First-principles data

According to r2SCAN meta-GGA, Y2Ge2VN5 (P21) (without spin polarization) has a mass per unit volume of 5.14 g/cc and a cohesive energy E_c of 5.48 eV atom⁻¹.
At the r2SCAN meta-GGA level, TiGaSn (Fddd) shows a mass per unit volume of 6.31 g/cc, an energy relative to competing phases of 243 meV atom⁻¹, a cohesive energy E_c of 3.73 eV atom⁻¹ and a N(E_F) of 0.51 per eV per atom.
According to r2SCAN meta-GGA, Na2BeSiO4 (I-4) has a mass per unit volume of 2.91 g/cc, an energy relative to competing phases of 10 meV atom⁻¹ and a cohesive energy E_c of 5.42 eV atom⁻¹.
According to r2SCAN meta-GGA, Y2MoO5 (C2/m) has a mass per unit volume of 5.54 g/cc, an energy relative to competing phases of 46 meV atom⁻¹ and a cohesive energy E_c of 6.73 eV atom⁻¹.
According to r²SCAN+rVV10, NiAgZnBi2 (P1) has a mass per unit volume of 9.55 g/cc, an energy relative to competing phases of 56 meV atom⁻¹, a cohesive energy E_c of 3.02 eV atom⁻¹ and a N(E_F) of 0.26 per eV per atom.
According to r²SCAN+U+rVV10, Pb3MnO4 (P63/m) has a mass per unit volume of 7.54 g/cc.
According to r²SCAN+rVV10, ZnTiSb2O6 (P21/c) has a mass per unit volume of 6.36 g/cc, an energy relative to competing phases of 167 meV atom⁻¹ and a cohesive energy E_c of 4.84 eV atom⁻¹.
At the r²SCAN+rVV10 level, CrRuO5 (P-1) shows a mass per unit volume of 4.66 g/cc, an energy relative to competing phases of 53 meV atom⁻¹, a cohesive energy E_c of 4.98 eV atom⁻¹ and a N(E_F) of 0.26 per eV per atom.
According to r2SCAN meta-GGA, GaNbWO6 (P-1) has a mass per unit volume of 7.50 g/cc, an energy relative to competing phases of 33 meV atom⁻¹ and a cohesive energy E_c of 6.19 eV atom⁻¹.
At the r2SCAN meta-GGA level, SrY3HfN5 (P21/m) shows a mass per unit volume of 6.89 g/cc and an energy relative to competing phases of 22 meV atom⁻¹.
According to r2SCAN meta-GGA, ScHf5Nb2Mn8Fe3 (P-6m2) has a mass per unit volume of 9.50 g/cc, an energy relative to competing phases of 51 meV atom⁻¹, a cohesive energy E_c of 4.79 eV atom⁻¹ and a N(E_F) of 0.69 per eV per atom.
At the r2SCAN meta-GGA level, HfMoRu (Cmmm) shows a mass per unit volume of 12.65 g/cc, an energy relative to competing phases of 19 meV atom⁻¹, a cohesive energy E_c of 6.65 eV atom⁻¹ and a N(E_F) of 0.32 per eV per atom.
According to r2SCAN meta-GGA, YCo3Cu2 (P6/mmm) has a mass per unit volume of 7.72 g/cc, an energy relative to competing phases of 43 meV atom⁻¹, a cohesive energy E_c of 4.44 eV atom⁻¹ and a N(E_F) of 0.44 per eV per atom.
According to SCAN, Mn3AlB (Pm-3m) has a mass per unit volume of 5.18 g/cc and a N(E_F) of 0.44 per eV per atom.
At the r2SCAN meta-GGA level, Pd5Ag2Si3 (Cmcm) shows a mass per unit volume of 8.68 g/cc, an energy relative to competing phases of 94 meV atom⁻¹, a cohesive energy E_c of 4.44 eV atom⁻¹ and a N(E_F) of 0.46 per eV per atom.
According to r2SCAN meta-GGA, MgBe3O4 (P21) has a mass per unit volume of 3.06 g/cc, an energy relative to competing phases of 61 meV atom⁻¹ and a cohesive energy E_c of 5.97 eV atom⁻¹.
According to r2SCAN meta-GGA, GeSiS4 (I-4) has a mass per unit volume of 2.72 g/cc, an energy relative to competing phases of 9 meV atom⁻¹ and a cohesive energy E_c of 3.97 eV atom⁻¹.
At the r2SCAN meta-GGA level, Cs3Cd2VSe6 (C2/c) shows a mass per unit volume of 4.35 g/cc, an energy relative to competing phases of 60 meV atom⁻¹ and a cohesive energy E_c of 3.08 eV atom⁻¹.
According to r²SCAN+rVV10, Bi2Se3 (Fddd) has a mass per unit volume of 7.08 g/cc, an energy relative to competing phases of 26 meV atom⁻¹ and a cohesive energy E_c of 3.05 eV atom⁻¹. Measurements on Bi2Se3 (R-3m) find a density of 7500 kg/m³ and a cohesive energy of 2.62 eV per atom (heats of formation).
At the r2SCAN meta-GGA level, LaScHfO5 (P212121) shows a mass per unit volume of 6.48 g/cc, an energy relative to competing phases of 137 meV atom⁻¹ and a cohesive energy E_c of 7.28 eV atom⁻¹.
At the r2SCAN meta-GGA level, Hf2ZnSi4 (Cmcm) shows a mass per unit volume of 7.98 g/cc, a cohesive energy E_c of 5.14 eV atom⁻¹ and a N(E_F) of 0.194 per eV per atom.
According to r2SCAN meta-GGA, Fe5Co6Si4 (P-4m2) has a mass per unit volume of 7.31 g/cc, an energy relative to competing phases of 53 meV atom⁻¹, a cohesive energy E_c of 5.03 eV atom⁻¹ and a N(E_F) of 0.21 per eV per atom.
According to r2SCAN meta-GGA, Cu3RuO4 (P2/m) has a mass per unit volume of 6.43 g/cc, an energy relative to competing phases of 66 meV atom⁻¹, a cohesive energy E_c of 4.43 eV atom⁻¹ and a N(E_F) of 0.13 per eV per atom.
At the r2SCAN meta-GGA level, Mn5CoGe2 (Amm2) shows a mass per unit volume of 7.22 g/cc, an energy relative to competing phases of 62 meV atom⁻¹, a cohesive energy E_c of 3.72 eV atom⁻¹ and a N(E_F) of 0.40 per eV per atom.
At the r2SCAN meta-GGA level, Co5Ge3 (C2/c) shows a mass per unit volume of 8.76 g/cc, an energy relative to competing phases of 77 meV atom⁻¹, a cohesive energy E_c of 4.41 eV atom⁻¹ and a N(E_F) of 0.36 per eV per atom.
According to r²SCAN+rVV10, Rb8PbGe3S12 (Cm) has a mass per unit volume of 3.35 g/cc, an energy relative to competing phases of 31 meV atom⁻¹ and a cohesive energy E_c of 3.52 eV atom⁻¹.
At the r²SCAN+U level, SrCa3Cr4O8 (P4/mmm) shows a mass per unit volume of 4.51 g/cc and an energy relative to competing phases of 90 meV atom⁻¹.
At the r2SCAN meta-GGA level, V4MnNi10 (Immm) shows a mass per unit volume of 8.41 g/cc, an energy relative to competing phases of 37 meV atom⁻¹, a cohesive energy E_c of 4.76 eV atom⁻¹ and a N(E_F) of 0.78 per eV per atom.
At the r²SCAN+rVV10 level, YTaF8 (P422) shows a mass per unit volume of 6.25 g/cc, an energy relative to competing phases of 18 meV atom⁻¹ and a cohesive energy E_c of 5.87 eV atom⁻¹.
At the r2SCAN meta-GGA level, FeNi2Au (Cmcm) shows a mass per unit volume of 12.08 g/cc and an energy relative to competing phases of 22 meV atom⁻¹.
According to r2SCAN meta-GGA, Pd3Sn4 (Ibam) (without spin polarization) has a mass per unit volume of 9.24 g/cc, a cohesive energy E_c of 3.96 eV atom⁻¹ and a N(E_F) of 0.417 per eV per atom.
According to r2SCAN meta-GGA, AlF (P3) (without spin polarization) has a mass per unit volume of 2.86 g/cc, a cohesive energy E_c of 4.70 eV atom⁻¹ and a N(E_F) of 0.107 per eV per atom.